Computed values

CHfN6Ti6 [R3m] / r²SCAN / mean density of states in a window of roughly ±0.4 eV centred on EF: 0.380 states/eV per atom
intermetallic LaAgZn2 [Fm-3m], neutral vacancy on the Zn sublattice, supercell size: 32 atoms, reference: pure elements / vdW-DF3-opt2 (remark: doubtful: it includes the strain energy of another functional's geometry) / E_form: 0.7 eV
TiCu3Te3Se [R3m], I substituting for Te, 1 in 12 / HSE / mean density of states in a window of roughly ±0.4 eV centred on EF: 0.470 states/eV per atom
As4Ga6NSb [Cm], neutral Ga self-interstitial, supercell size: 36 atoms, reference: pure elements / GGA-PBEsol / E_form: 0.6 eV
yttrium copper selenide Y2CuSe [R-3m], neutral vacancy on the Cu sublattice, supercell size: 28 atoms / r2SCAN+SOC / mean density of states in a window of roughly ±0.4 eV centred on EF: 0.713 states/eV per atom
ordered Mg0.5Hg0.5Te [P3m1] / r²SCAN / electron band mass: 0.07 mₑ
CdPb2SeTe2 (100) surface [C2/m], 13.0 Å thin film / TM / ionization potential (IP): 4.7 eV
titanium aluminum nitride Ti5Al2N3 [R-3m], Hf substitutional on Ti (site 2 of 3), substitution level 1/20 / PET-OMat-S (machine-learned potential) / substitutional energy: 0.3 eV
Ag2Cu [P-3m1], Li substituting for Ag (site 1 of 3), 1 in 24 / vdW-DF-cx / mean density of states in a window of roughly ±0.4 eV centred on EF: 0.276 states/eV per atom
intermetallic NbCoAl [Pnma] / HSE (remark: doubtful: it includes the strain energy of another functional's geometry) / ΔEf: -0.2 eV/atom
yttrium nickel silicide YNiSi [I4_1md], neutral vacancy on the Ni sublattice, supercell size: 30 atoms / HSE / mean density of states in a window of roughly ±0.4 eV centred on EF: 0.503 states/eV per atom
calcium silver gallium germanide Ca2AgGa3Ge4 [P-4m2] / PBEsol+SOC / mean density of states in a window of roughly ±0.4 eV centred on EF: 0.333 states/eV per atom
Ag5Al4 [I4/mmm], (100) surface, 8.7 Å film / HISS (remark: doubtful: it includes the strain energy of another functional's geometry) / surface energy γ: 1.0 J/m²
TiNi7 [Fm-3m], Mn substituting for Ti, 1 in 4 / r²SCAN / substitutional energy: 0.7 eV
BIn2Sb3 (100) surface [I-4m2], 4.2 Å thin film / HSEsol (remark: doubtful: it includes the strain energy of another functional's geometry) / surface energy γ: 0.4 J/m²
CGaMo2 MAX phase, Cu substitutional on Ga, substitution level 1/8 / HSE / mean density of states in a window of roughly ±0.4 eV centred on EF: 0.411 states/eV per atom
ruthenium cobalt aluminum silicide RuCo4Al2Si3 [Amm2] / MS-B86bl / mean density of states in a window of roughly ±0.4 eV centred on EF: 0.239 states/eV per atom / spin polarisation of the electronic states near the Fermi level: 50.33 % / highest spin moment of any atom: 0.796 μB
intermetallic Pt12HfIn7 [P-6m2], near configuration / r²SCAN / mean density of states in a window of roughly ±0.4 eV centred on EF: 0.242 states/eV per atom
intermetallic NbRhCo4 [F-43m], neutral antisite Nb on the Co sublattice, supercell size: 24 atoms, reference: pure elements / r²SCAN / E_form: 0.9 eV
Hg4SSe3 [Pmn21], Cl substituting for Se (site 1 of 2), 1 in 12 / r²SCAN / calculated E_LUMO − E_HOMO: 0.000 eV
lanthanum thallium iodide LaTlI [P-3m1] / r2SCAN+rVV10+SOC / electron band mass: 0.75 mₑ
chromium carbide Cr23C6 [Fm-3m] / rev-vdW-DF2 / mean density of states in a window of roughly ±0.4 eV centred on EF: 0.868 states/eV per atom
BaMg2Ag2Ga2 [R-3m], (10-11) surface, 7.8 Å film / r2SCAN+SOC / calculated band gap: 0.0 eV
V2IrC [R3m] / HSE (remark: doubtful: it includes the strain energy of another functional's geometry) / ΔEf: -0.7 eV/atom
scandium niobium carbide ScNbC2 [P6_3/mmc], (11-20) surface plane, 8.0 Å thin film / r²SCAN / mean density of states in a window of roughly ±0.2 eV centred on EF: 0.461 states/eV per atom
AlAs2Ga3In2Sb4 [C222] / r2SCAN+D3(BJ)-ATM+SOC (remark: doubtful: it includes the strain energy of another functional's geometry) / mixing enthalpy with respect to C222 In3Ga3As2Sb4 and C222 Al3Ga3As2Sb4: 7.828 meV atom⁻¹
half-Heusler GaLiSi (110) surface, 22.6 Å thin film / HISS / electron affinity: 4.2 eV
Y4CuIn [P21/m], (100) surface, 10.4 Å film / HISS / mean density of states in a window of roughly ±0.2 eV centred on EF: 0.857 states/eV per atom
ordered Cs0.5Rb0.5Cd0.5Hg0.5Sb [P3m1], neutral interstitial H atom, supercell size: 24 atoms, reference: pure elements / AM05 (remark: doubtful: it includes the strain energy of another functional's geometry) / E_form: 0.8 eV
magnesium tin nitride MgSnN2 [I-42d], (110) surface plane, 8.5 Å thin film / TPSS / electron affinity: 4.2 eV
intermetallic MgScRhPt [F-43m], neutral antisite Sc on the Rh sublattice, supercell size: 32 atoms / r²SCAN / mean density of states in a window of roughly ±0.4 eV centred on EF: 0.380 states/eV per atom
In6ReO12 [R-3], neutral O vacancy (3-fold site), 38-atom cell, from the pure elements / r²SCAN (remark: doubtful) / E_form: 3.6 eV